Computed values

At the r²SCAN level, Ba1 Cu4 O4 Sr1 (space group I-4m2) shows a formation energy from the elements of -1.50 eV atom⁻¹.
According to r²SCAN, C4 Hf1 N8 Sr2 (space group Pmna) has a formation energy from the elements of -0.82 eV atom⁻¹.
According to r²SCAN+U+rVV10, Br4 Hg1 Mn1 (space group R-3m) has a formation energy from the elements of -0.89 eV atom⁻¹.
According to r²SCAN+rVV10, Mg4GeTe5 (space group I-4) has a formation energy from the elements of -0.74 eV atom⁻¹.
At the r²SCAN+rVV10 level, Ga1 O1 (space group P63/mmc) shows a formation energy from the elements of -1.65 eV atom⁻¹.
At the r²SCAN+rVV10 level, Cs2 I6 Th1 (space group Fm-3m) shows a formation energy from the elements of -1.64 eV atom⁻¹.
According to r²SCAN, As4 Ge1 Sn1 Zn2 (space group I-4) has a formation energy from the elements of -0.24 eV atom⁻¹.
According to GGA-PBEsol, Pd3 Se2 Sn2 (space group R-3m) has a formation energy from the elements of -0.43 eV atom⁻¹.
At the r²SCAN+rVV10 level, Ga3 Ge3 Y2 (space group Amm2) shows a formation energy from the elements of -0.47 eV atom⁻¹.
According to r²SCAN, Li2BeSiS4 (space group I-42m) has a formation energy from the elements of -1.17 eV atom⁻¹.
According to r²SCAN, Ni1 Pt1 Zn2 (space group I4/mmm) has a formation energy from the elements of -0.46 eV atom⁻¹.
According to r²SCAN, H3 Pt1 Sr1 (space group I4/mcm) has a formation energy from the elements of -0.64 eV atom⁻¹.